DFT results

Ag₂Se (disilver selenide) in #214 by DFT-r2SCAN => formation energy from the elements -0.13 eV atom⁻¹; vs measured: Ag2Se (α, P212121): formation enthalpy -38.7 kJ/mol, or -0.134 eV/atom (298 K, from 1045-1166 K vapour pressures, torsion Knudsen)
La₃Tl in #221 by r2SCAN+rVV10 => formation energy from the elements -0.33 eV atom⁻¹
YMg4Al7C8 in P3m1 by DFT-HSE06 => formation energy from the elements -0.14 eV atom⁻¹
V₂WO₆ in #136 by r2SCAN+U => formation energy from the elements -2.42 eV atom⁻¹
BiZnO₃ in #146 by DFT-r2SCAN => formation energy from the elements -1.20 eV atom⁻¹
ruarsite (RuAsS) in #14 by DFT-HSE06 => formation energy from the elements -0.68 eV atom⁻¹
MgAlSbTe in Pmn21 by r2SCAN+rVV10 => formation energy from the elements -0.58 eV atom⁻¹
Mg₂Si₅O₁₂ in #13 by DFT-r2SCAN => formation energy from the elements -3.00 eV atom⁻¹
Th₃PaC₄ in #139 by DFT-PBEsol => formation energy from the elements -0.30 eV atom⁻¹
HfZr₂O₃ in #189 by DFT-r2SCAN => formation energy from the elements -2.88 eV atom⁻¹
fcc elemental gallium by DFT-r2SCAN => formation energy from the elements 0.14 eV atom⁻¹
SnI₂ (stannous iodide) in #227, no spin by r2SCAN+rVV10 => formation energy from the elements -0.52 eV atom⁻¹; vs measured: SnI2 (C2/m): formation enthalpy -149 kJ/mol (298 K)
Ti₄O₅N₂ in #2 by DFT-r2SCAN => formation energy from the elements -2.75 eV atom⁻¹
BiZn₂AlTe₂ in #156 by r2SCAN+rVV10 => formation energy from the elements -0.33 eV atom⁻¹
Hf₂Zr₂CuAu in #123 by DFT-r2SCAN => formation energy from the elements -0.30 eV atom⁻¹
HgZn₂Be₇Te₁₀ in #115 by r2SCAN+rVV10 => formation energy from the elements -0.42 eV atom⁻¹